diamond cubic silicon [Fd-3m, cubic], Zn_Si-H_i, charge 0, spin 1/2, about C1 symmetry, nucleus: Si with 4 Si at 2.35 to 2.36 Å, 3.76 Å from the atom with the most spin / DD-PBE0 on HSE06 geometries (remark: probably depends on the cell's size) / net spin within the atom's Voronoi cell 0.022 electrons